L10 VIr (P4/mmm), As substituting for V, 1 in 16 by rev-vdW-DF2 (remark: doubtful: it includes the strain energy of another functional's geometry) → energy of substitution 1.21 eV
Sc-Ni-Al compound ScNiAl2, (001)-cut slab, ~13 Å thick, outermost Al replaced by Sn by DFT-LDA (remark: doubtful: the average over energy may be far from the value at the Fermi level itself, and can even change the other way) → density of states within about 0.2 eV of the Fermi energy 0.748 states/eV per atom
LaNiGe2 (Pnma) by HSE06 hybrid DFT (remark: doubtful: it includes the strain energy of another functional's geometry) → E_f -0.81 eV/atom
Cs-Rb-In compound Cs2RbIn9 (I-4m2) by DFT-LDA (remark: doubtful: it includes the strain energy of another functional's geometry) → E_f -0.23 eV/atom
Al2AsSb (R-3m), (010) surface, 7.6 Å film by DFT (PBEsol) → density of states within about 0.2 eV of the Fermi energy 0.449 states/eV per atom
RbScTe2 (R3m), Se substituting for Te (site 2 of 2), 1 in 14 by vdW-DF-cx → calculated maximum gap around the Fermi energy 0.940 eV, calculated occupied-unoccupied gap 0.940 eV
Ag3TeS3 (P21/m) by r2SCAN+SOC → E_f -0.03 eV/atom
HfCuGeSi (P4/nmm) by DFT (PBEsol) → density of states within about 0.4 eV of the Fermi energy 0.355 states/eV per atom
Nb-Pd-Al compound NbPd2Al3 (P4/mmm) by r2SCAN meta-GGA → unit-cell parameter a 2.945 Å, c-axis lattice parameter 10.38 Å
ordered Cd0.25Zn0.75Se (Cm), magnesium substitutional on zinc (site 1 of 3), substituted fraction x = 1/12 by SevenNet-l3i5 (machine-learned potential) → energy of substitution -1.03 eV
ScOF (P41212), phosphorus substitutional on oxygen, substituted fraction x = 1/16 by DD-r2SCANH → calculated maximum gap around the Fermi energy 3.619 eV, calculated occupied-unoccupied gap 3.619 eV, total spin moment ms of the cell 1 Bohr magnetons, maximum spin magnetic moment on a single atom 0.497 Bohr magnetons
lithium barium niobium oxide Li3BaNb4O12 (Im-3), gallium substitutional on lithium, substituted fraction x = 1/6 by DFT (PBEsol) → density of states within about 0.4 eV of the Fermi energy 0.141 states/eV per atom
Sc6RuTeSe (P-6) by DFT (PBEsol) → density of states within about 0.4 eV of the Fermi energy 0.971 states/eV per atom, enthalpy of mixing ΔH_mix from the P-62m end members Sc6RuSe2 and Sc6RuTe2 5.756 meV/atom
La-Pd-In compound La2Pd2In (P4/mbm), silver substitutional on palladium, substituted fraction x = 1/12 by r2SCAN-L → density of states within about 0.4 eV of the Fermi energy 0.685 states/eV per atom
Ir-Ni-Cu-Al compound Ir2NiCu2Al5 (Amm2), cadmium substitutional on aluminum (next to 6 Al, 6 Cu and 2 Ni), substituted fraction x = 1/20 by r2SCAN meta-GGA → unit-cell parameter a 2.956 Å, lattice constant b 4.199 Å, c-axis lattice parameter 21.04 Å, average distance from the dopant site to its 14 nearest neighbors 2.784 Å, lattice volume change on a per-atom basis 0.953 %
ZrSHCl (R3m), neutral Cl interstitial, 28-atom cell by r2SCAN+D3(BJ) → largest displacement of a host atom 0.525 Å